DFT results

Crystal & Space group & Method & Theoretical E_gap [eV] \\
\hline
F6PdTa & Fm-3m & PBEsol & 0.00 \\
BaLi2SSe2SiTe & Cm & HSEsol & 2.41 \\
Co2Fe9Rh & P4/mmm & r2SCAN & 0.00 \\
Ba4Co & Pm-3m & HSE06 & 0.00 \\